{"formula": "(100) SrNi₂Ge₂ surface", "sg": "No. 139", "case": "4.1 Å film", "xc": "DFT (PBEsol)", "average nearest-neighbor distance [Å]": 2.430, "slab thickness between the outermost nuclei [Å]": 2.384, "min. internuclear distance [Å]": 2.320}
{"formula": "(010) cotunnite-type calcium hydride surface", "case": "8.9 Å film", "xc": "HSE06@PBE", "calculated band gap [eV]": 4.22}
{"formula": "Na₃Cu₅O₄", "sg": "No. 8", "case": "neutral copper-on-sodium antisite (10-fold site), 24-atom cell", "xc": "PBE+D3", "calculated largest spacing between adjacent energy levels near the Fermi level [eV]": 0.644, "calculated HOMO-LUMO gap [eV]": 0.644}
{"formula": "(101̄1) NbFe₆Ge₆ surface", "sg": "No. 191", "case": "11.5 Å film", "xc": "PET-OMat-S (machine-learned potential)", "surface energy [J m⁻²]": 1.28}
{"formula": "GeSi₂N₄", "sg": "No. 6", "case": "tin at the silicon position (site 4 of 4), 1 in 8", "xc": "PBE0@PBE", "calculated largest spacing between adjacent energy levels near the Fermi level [eV]": 5.133, "calculated HOMO-LUMO gap [eV]": 5.133}
{"formula": "Nb₃As", "sg": "No. 223", "xc": "DFT (r2SCAN)", "unit-cell parameter a [Å]": 5.123}
{"formula": "strontium titanate (SrTiO₃)", "sg": "No. 8", "case": "vanadium at the titanium position, under +0.75% of biaxial strain in the (11-20) plane, 25% V", "xc": "PBE+U", "net μ_spin per cell [Bohr magnetons]": 1, "largest local magnetic moment (spin contribution) [Bohr magnetons]": 0.962}
{"formula": "(100) RuGeS surface", "sg": "No. 31", "case": "4.5 Å film", "xc": "PET-OMat-S (machine-learned potential)", "surface energy [J m⁻²]": 1.29}
{"formula": "aluminum selenide (Al₂Se₃)", "sg": "No. 9", "case": "neutral selenium monovacancy (site 3 of 3), 30-atom cell, Se-rich", "xc": "DFT (PBEsol)", "defect formation enthalpy ΔH_f [eV]": 2.28}
{"formula": "(112̄0) WZ indium phosphide surface", "case": "8.4 Å film", "measured": "InP (F-43m): surface energy = 0.86 J/m² ((110) face, fracture surface energy)", "xc": "DFT (PBE)", "surface energy [J m⁻²]": 0.50}
{"formula": "(110) delta-titanium nitride surface", "case": "8.9 Å film", "xc": "DFT (PBEsol)", "mean density of states in a window of roughly ±0.2 eV centred on E_F [states/eV per atom]": 0.385}
{"formula": "La₂OS₂", "sg": "No. 62", "xc": "HSE06@PBE", "calculated band gap [eV]": 3.19}
{"formula": "Si₅C₃Ge₂", "sg": "No. 8", "case": "phosphorus at the silicon position (site 5 of 5), 1 in 15", "xc": "rev-vdW-DF2", "mean density of states in a window of roughly ±0.4 eV centred on E_F [states/eV per atom]": 0.141}
{"formula": "InGa₂AsSb₂", "sg": "No. 119", "case": "cadmium at the indium position, 1 in 5", "xc": "DFT (PBEsol)", "remark": "doubtful", "energy of substitution [eV]": 0.42}
{"formula": "In₂GaAlAs₄", "sg": "No. 25", "case": "neutral indium-on-arsenic antisite (next to 2 Al and 2 Ga), 32-atom cell", "xc": "DFT (PBEsol)", "mean outward displacement of first-shell atoms from the defect site [Å]": 0.143, "largest displacement magnitude among host-lattice atoms [Å]": 0.214}
{"formula": "ScInGa2O6", "sg": "P-3m1", "case": "Zn substituting for Ga, 1 in 6", "xc": "DFT (PBEsol)", "energy of substitution [eV]": 2.86}